DFT results

Compound	Symmetry	Method	Remark	Energy of mixing from Zr6RuS and Hf6RuS in the P-1 structure [meV/atom]
Hf<sub>3</sub>Zr<sub>3</sub>RuS	P1	HSE06	doubtful: it includes the strain energy of another functional's geometry	4.110